Calculated properties

compound, symmetry, system, method, energy of fluorine adsorption with the regularized-restored SCAN (r²SCAN) functional [eV]
rock-salt TaC, Fm-3m, (100) surface, r2SCAN meta-GGA, -1.666
TiCu2, Cmcm, (001) surface plane, r2SCAN meta-GGA, -1.876